Computed values

r2SCAN+rVV10 run on amorphous Si56Ge25Zn12Ti7 oxide (remark: a learned potential made the glass; this method failed its lab check; its conductivities tend to be low) finished: diffuson thermal conductivity (Allen-Feldman) at 300 K = 0.664 W/m·K, heat diffusivity at 300 K = 0.374 mm²/s
r2SCAN+rVV10 run on melt-quenched amorphous SiSe (atomic ratio Si:Se = 42:58) (remark: a learned potential made the glass; this method failed its lab check; its conductivities tend to be low) finished: diffuson thermal conductivity (Allen-Feldman) at 300 K = 0.172 W/m·K, heat diffusivity at 300 K = 0.145 mm²/s
r2SCAN+rVV10 run on amorphous Zn49In35Ga16 oxide (remark: a learned potential made the glass; this method failed its lab check; its conductivities tend to be low) finished: diffuson thermal conductivity (Allen-Feldman) at 300 K = 0.796 W/m·K, heat diffusivity at 300 K = 0.302 mm²/s
r2SCAN+rVV10 run on amorphous Si53Ca47 oxide (remark: a learned potential made the glass; this method failed its lab check; its conductivities tend to be low) finished: diffuson thermal conductivity (Allen-Feldman) at 300 K = 0.816 W/m·K, heat diffusivity at 300 K = 0.399 mm²/s
r2SCAN+rVV10 run on amorphous Ge23Se77 (remark: a learned potential made the glass; this method failed its lab check; its conductivities tend to be low) finished: diffuson thermal conductivity (Allen-Feldman) at 300 K = 0.141 W/m·K, heat diffusivity at 300 K = 0.111 mm²/s
r2SCAN+rVV10 run on melt-quenched amorphous GeAsTe (atomic ratio Ge:As:Te = 17:10:73) (remark: a learned potential made the glass; this method failed its lab check; its conductivities tend to be low) finished: diffuson thermal conductivity (Allen-Feldman) at 300 K = 0.123 W/m·K, heat diffusivity at 300 K = 0.107 mm²/s
r2SCAN+rVV10 run on amorphous Al58Si25Ti11La6 oxide (remark: a learned potential made the glass; this method failed its lab check; its conductivities tend to be low) finished: diffuson thermal conductivity (Allen-Feldman) at 300 K = 1.10 W/m·K, heat diffusivity at 300 K = 0.489 mm²/s
r2SCAN+rVV10 run on melt-quenched amorphous Ta–Al–Zr–O (13 at.% Ta, 12.3 at.% Al, 8 at.% Zr and 66.8 at.% O) (remark: a learned potential made the glass; this method failed its lab check; its conductivities tend to be low) finished: diffuson thermal conductivity (Allen-Feldman) at 300 K = 0.825 W/m·K, heat diffusivity at 300 K = 0.350 mm²/s
r2SCAN+rVV10 run on amorphous Ga25Ge14Se61 (remark: a learned potential made the glass; this method failed its lab check; its conductivities tend to be low) finished: diffuson thermal conductivity (Allen-Feldman) at 300 K = 0.206 W/m·K, heat diffusivity at 300 K = 0.142 mm²/s
r2SCAN+rVV10 run on amorphous Sb15Te56S20Se9 (remark: a learned potential made the glass; this method failed its lab check; its conductivities tend to be low) finished: diffuson thermal conductivity (Allen-Feldman) at 300 K = 0.143 W/m·K, heat diffusivity at 300 K = 0.118 mm²/s
r2SCAN+rVV10 run on melt-quenched amorphous SiCNO (atomic ratio Si:C:N:O = 24:52:14:10, 2.413 g/cm3) (remark: a learned potential made the glass; this method failed its lab check; its conductivities tend to be low) finished: diffuson thermal conductivity (Allen-Feldman) at 300 K = 1.15 W/m·K, heat diffusivity at 300 K = 0.630 mm²/s